Simulation summary

With transition-state theory on rev-vdW-DF2//r2SCAN+rVV10 (no better than guessing on published processes), we obtain for the initial uptake of MoCl5 after the inhibitor bis(dimethylamino)dimethylsilane (100 Pa; a full layer wherever it stays) on native tungsten oxide, modeled as amorphous WO3 with 4.1 OH groups per nm², relative to amorphous SiO2 with 4.1 OH groups per nm² (p_precursor = 10 Pa) (remark: this method missed its lab check on sticking probabilities; first steps on ideal surfaces, not a film's selectivity; one patch of a glass that a learned potential made; the slab has a lower form; this approach missed its lab check on selectivity; uptake on oxidised W may be too high) a log₁₀ of the uptake-rate ratio of oxidized W to SiO2 at 250 °C of 7.7.
With DFT (PBEsol), we obtain for a hydrogen interstitial defect (H_i) in NiAl (Pm-3m) (remark: not checked against measurements) a defect formation energy relative to the lowest-energy H site at the Ni-rich limit where a native defect becomes spontaneous of 0.00 eV, a defect formation energy relative to the lowest-energy H site at the Al-rich limit where a native defect becomes spontaneous of 0.33 eV and a ΔE_f relative to the most stable H site (midpoint chemical potentials) of 0.00 eV.
Calculations on a slab model of the orthorhombic Pca21 Hf0.5Zr0.5O2 (011) surface (free-standing, 8 cation layers) (polar axis c, Hf and Zr in alternate planes, at +1.5% biaxial strain, with 1 × (OH⁻ added on the positive face and H⁺ added on the negative face) per 39 Å² cell) with HSE06 on r2SCAN+rVV10 geometries (remark: not checked against measurements; sensitive to the arrangement of H; the k-mesh can miss a band edge) yield a χ (bulk CBM, P⁺ surface) of 2.53 eV and an electron affinity E_vac − E_C (bulk E_C, surface with negative bound polarization charge) of 0.90 eV.
Calculations on the surface step CH2C(O)CHC(CH)O* + O* → CH2C(O)CHC(C)O* + OH* on the (211) face of rhodium with rev-vdW-DF2 (remark: this method missed its lab check) yield a ΔE‡ from the separately adsorbed reactants of 1.43 eV.